* SiH2Cl2 + CH3CH(CH3)OH → SiH2ClOCH(CH3)2 + HCl (gas-phase protonolysis): transition-state theory with Eckart tunneling on PBE0-D3(BJ)//ωB97X-D3(BJ) (remark: the same calculation in ωB97M-V missed its lab check on rates) log10 of the rate constant in cm³ molecule⁻¹ s⁻¹ (100 °C, high-pressure limit) -18.9, log10 of the rate constant in cm³ molecule⁻¹ s⁻¹ (200 °C, high-pressure limit) -18.1, log10 of the rate constant in cm³ molecule⁻¹ s⁻¹ (300 °C, high-pressure limit) -17.6, log10 of the rate constant in cm³ molecule⁻¹ s⁻¹ (400 °C, high-pressure limit) -17.3
* protonolysis reaction MoF6 + HN(CH3)2 → Mo(N(CH3)2)F5 + HF in the gas phase: transition-state theory with Eckart tunneling on r²SCAN-D4//ωB97X-D3(BJ) (remark: the same calculation in ωB97M-V missed its lab check on rates) log10 of the rate constant in cm³ molecule⁻¹ s⁻¹ (100 °C, high-pressure limit) -21.0, log10 of the rate constant in cm³ molecule⁻¹ s⁻¹ (200 °C, high-pressure limit) -19.6, log10 of the rate constant in cm³ molecule⁻¹ s⁻¹ (300 °C, high-pressure limit) -18.7, log10 of the rate constant in cm³ molecule⁻¹ s⁻¹ (400 °C, high-pressure limit) -18.0
* gas-phase reaction MoOF4 + Si(OH)2(OSiH3)2 → MoO(OSi(OH)(OSiH3)2)F3 + HF, second reactant: a molecular model of a geminal silanol; surface modeled: silica: transition-state theory with Eckart tunneling on r²SCAN-D4//ωB97X-D3(BJ) (ωB97X-V for some structures) (remark: not checked against measurements) log10 of the rate constant in cm³ molecule⁻¹ s⁻¹ (100 °C, high-pressure limit) -16.2, log10 of the rate constant in cm³ molecule⁻¹ s⁻¹ (200 °C, high-pressure limit) -16.1, log10 of the rate constant in cm³ molecule⁻¹ s⁻¹ (300 °C, high-pressure limit) -16.1, log10 of the rate constant in cm³ molecule⁻¹ s⁻¹ (400 °C, high-pressure limit) -16.1
* gas-phase reaction Ru(C2H5)Cp(CO)2 + cyclo[NHSiH2NHSiH2] → Ru(NHSiH2NHSiH2CH2CH3)Cp(CO)2, second reactant: a molecular model of a silazane ring of two Si; surface modeled: silicon nitride: transition-state theory with Eckart tunneling on r²SCAN-D4//ωB97X-D3(BJ) (remark: not checked against measurements; a structure keeps a stray imaginary mode) log10 of the rate constant in cm³ molecule⁻¹ s⁻¹ (100 °C, high-pressure limit) -42.8, log10 of the rate constant in cm³ molecule⁻¹ s⁻¹ (200 °C, high-pressure limit) -37.2, log10 of the rate constant in cm³ molecule⁻¹ s⁻¹ (300 °C, high-pressure limit) -33.4, log10 of the rate constant in cm³ molecule⁻¹ s⁻¹ (400 °C, high-pressure limit) -30.8
* bimolecular oxidative-addition reaction between PtCl2(CO)(g) and NH3(g) producing PtH(NH2)Cl2(CO)(g): transition-state theory with Eckart tunneling on ωB97M-V//ωB97X-D3(BJ) (remark: this method missed its lab check on rates; may be far slower at low pressure; the pair may be trapped as a complex) log10 of the rate constant in cm³ molecule⁻¹ s⁻¹ (100 °C, high-pressure limit) -20.7, log10 of the rate constant in cm³ molecule⁻¹ s⁻¹ (200 °C, high-pressure limit) -19.2, log10 of the rate constant in cm³ molecule⁻¹ s⁻¹ (300 °C, high-pressure limit) -18.2, log10 of the rate constant in cm³ molecule⁻¹ s⁻¹ (400 °C, high-pressure limit) -17.4
* gas-phase silylation Nb((CH3)3CN)(N(CH3)2)3 + Si2H6 → Nb((CH3)3CN)(N(CH3)2)2(SiH3) + SiH3N(CH3)2: transition-state theory with Eckart tunneling on PBE0-D3(BJ)//ωB97X-D3(BJ) (remark: not checked against measurements) log10 of the rate constant in cm³ molecule⁻¹ s⁻¹ (100 °C, high-pressure limit) -22.5, log10 of the rate constant in cm³ molecule⁻¹ s⁻¹ (200 °C, high-pressure limit) -21.1, log10 of the rate constant in cm³ molecule⁻¹ s⁻¹ (300 °C, high-pressure limit) -20.2, log10 of the rate constant in cm³ molecule⁻¹ s⁻¹ (400 °C, high-pressure limit) -19.5
* vapor-phase conversion of MoO2Br2 and SiCl3 into MoO2Br and SiBrCl3 by an abstraction mechanism: transition-state theory with Eckart tunneling on PBE0-D3(BJ)//ωB97X-D3(BJ) (remark: not checked against measurements; overstated, as the saddle lies below the reactants) log10 of the rate constant in cm³ molecule⁻¹ s⁻¹ (100 °C, high-pressure limit) -13.6, log10 of the rate constant in cm³ molecule⁻¹ s⁻¹ (200 °C, high-pressure limit) -14.0, log10 of the rate constant in cm³ molecule⁻¹ s⁻¹ (300 °C, high-pressure limit) -14.2, log10 of the rate constant in cm³ molecule⁻¹ s⁻¹ (400 °C, high-pressure limit) -14.3
* bimolecular oxidative-addition reaction between Ni(CO)3(g) and Si2H6(g) producing Ni(SiH3)2(CO)3(g): transition-state theory with Eckart tunneling on ωB97M-V//ωB97X-D3(BJ) (remark: this method missed its lab check on rates; may be far slower at low pressure) log10 of the rate constant in cm³ molecule⁻¹ s⁻¹ (100 °C, high-pressure limit) -16.1, log10 of the rate constant in cm³ molecule⁻¹ s⁻¹ (200 °C, high-pressure limit) -15.6, log10 of the rate constant in cm³ molecule⁻¹ s⁻¹ (300 °C, high-pressure limit) -15.3, log10 of the rate constant in cm³ molecule⁻¹ s⁻¹ (400 °C, high-pressure limit) -15.0
* the gas-phase reaction HfCl4 + Si(OCH3)(OSiH3)3 → Hf(CH3O)Cl3 + SiCl(OSiH3)3, second reactant: a molecular model of a methoxy group; surface modeled: silica: transition-state theory with Eckart tunneling on ωB97M-V//ωB97X-D3(BJ) (remark: not checked against measurements; another of the model's groups binds in the highest saddle, which may lie too low; overstated, as the saddle lies below the reactants) log10 of the rate constant in cm³ molecule⁻¹ s⁻¹ (100 °C, high-pressure limit) -17.8, log10 of the rate constant in cm³ molecule⁻¹ s⁻¹ (200 °C, high-pressure limit) -17.7, log10 of the rate constant in cm³ molecule⁻¹ s⁻¹ (300 °C, high-pressure limit) -17.5, log10 of the rate constant in cm³ molecule⁻¹ s⁻¹ (400 °C, high-pressure limit) -17.4
* bimolecular oxidative-addition reaction between Ni(CO)3(g) and CH3OH(g) producing NiH(CH3O)(CO)3(g): transition-state theory with Eckart tunneling on ωB97M-V//ωB97X-D3(BJ) (remark: this method missed its lab check on rates; a far lower saddle may exist; may be far slower at low pressure) log10 of the rate constant in cm³ molecule⁻¹ s⁻¹ (100 °C, high-pressure limit) -37.9, log10 of the rate constant in cm³ molecule⁻¹ s⁻¹ (200 °C, high-pressure limit) -32.7, log10 of the rate constant in cm³ molecule⁻¹ s⁻¹ (300 °C, high-pressure limit) -29.3, log10 of the rate constant in cm³ molecule⁻¹ s⁻¹ (400 °C, high-pressure limit) -26.9
* the gas-phase reaction Si(CH3)3(N(CH3)2) + Si(NH2)(OSiH3)3 → Si(CH3)3(NHSi(OSiH3)3) + HN(CH3)2, second reactant: a molecular model of an amino group on oxide; surface modeled: silicon oxynitride: transition-state theory with Eckart tunneling on PW6B95-D3(BJ)//ωB97X-D3(BJ) (remark: not checked against measurements) log10 of the rate constant in cm³ molecule⁻¹ s⁻¹ (100 °C, high-pressure limit) -32.3, log10 of the rate constant in cm³ molecule⁻¹ s⁻¹ (200 °C, high-pressure limit) -29.3, log10 of the rate constant in cm³ molecule⁻¹ s⁻¹ (300 °C, high-pressure limit) -27.3, log10 of the rate constant in cm³ molecule⁻¹ s⁻¹ (400 °C, high-pressure limit) -25.9
* vapor-phase conversion of AlH(CH3)2 and CH3 into Al(CH3)2 and CH4 by an abstraction mechanism: transition-state theory with Eckart tunneling on CCSD(T)//ωB97X-D3(BJ) (remark: this method's rates of abstraction were about tenfold off measurements) log10 of the rate constant in cm³ molecule⁻¹ s⁻¹ (100 °C, high-pressure limit) -15.3, log10 of the rate constant in cm³ molecule⁻¹ s⁻¹ (200 °C, high-pressure limit) -14.9, log10 of the rate constant in cm³ molecule⁻¹ s⁻¹ (300 °C, high-pressure limit) -14.6, log10 of the rate constant in cm³ molecule⁻¹ s⁻¹ (400 °C, high-pressure limit) -14.3
* the gas-phase abstraction In(CH3)3 + Cl → In(CH2)(CH3)2 + HCl: transition-state theory with Eckart tunneling on r²SCAN-D4//ωB97X-D3(BJ) (remark: overstated, as the saddle lies below the reactants; the pair may be trapped as a complex) log10 of the rate constant in cm³ molecule⁻¹ s⁻¹ (100 °C, high-pressure limit) -9.4, log10 of the rate constant in cm³ molecule⁻¹ s⁻¹ (200 °C, high-pressure limit) -9.3, log10 of the rate constant in cm³ molecule⁻¹ s⁻¹ (300 °C, high-pressure limit) -9.3, log10 of the rate constant in cm³ molecule⁻¹ s⁻¹ (400 °C, high-pressure limit) -9.3
* gas-phase reaction Hf(N(CH3)2)3Cp + SiH3NHSiH3 → Hf(N(SiH3)2)(N(CH3)2)2Cp + HN(CH3)2, second reactant: a molecular model of an imide bridge; surface modeled: silicon nitride: transition-state theory with Eckart tunneling on PBE0-D3(BJ)//ωB97X-D3(BJ) (remark: not checked against measurements) log10 of the rate constant in cm³ molecule⁻¹ s⁻¹ (100 °C, high-pressure limit) -19.3, log10 of the rate constant in cm³ molecule⁻¹ s⁻¹ (200 °C, high-pressure limit) -18.9, log10 of the rate constant in cm³ molecule⁻¹ s⁻¹ (300 °C, high-pressure limit) -18.6, log10 of the rate constant in cm³ molecule⁻¹ s⁻¹ (400 °C, high-pressure limit) -18.3
* gas-phase metathesis Ni(C3H5)(C5H5) + SiH2Cl2 → NiH(C5H5) + SiHCl2CH2CHCH2: transition-state theory with Eckart tunneling on PBE0-D3(BJ)//ωB97X-D3(BJ) (remark: not checked against measurements; needs a change of spin, so may be far slower) log10 of the rate constant in cm³ molecule⁻¹ s⁻¹ (100 °C, triplet path, high-pressure limit) -23.8, log10 of the rate constant in cm³ molecule⁻¹ s⁻¹ (200 °C, triplet path, high-pressure limit) -22.0, log10 of the rate constant in cm³ molecule⁻¹ s⁻¹ (300 °C, triplet path, high-pressure limit) -20.7, log10 of the rate constant in cm³ molecule⁻¹ s⁻¹ (400 °C, triplet path, high-pressure limit) -19.8
* the gas-phase addition WO2Cl2 + Si2H6 → WO(SiH3O)(SiH3)Cl2: transition-state theory with Eckart tunneling on r²SCAN-D4//ωB97X-D3(BJ) (remark: not checked against measurements; may be far slower at low pressure) log10 of the rate constant in cm³ molecule⁻¹ s⁻¹ (100 °C, high-pressure limit) -31.2, log10 of the rate constant in cm³ molecule⁻¹ s⁻¹ (200 °C, high-pressure limit) -27.8, log10 of the rate constant in cm³ molecule⁻¹ s⁻¹ (300 °C, high-pressure limit) -25.5, log10 of the rate constant in cm³ molecule⁻¹ s⁻¹ (400 °C, high-pressure limit) -23.9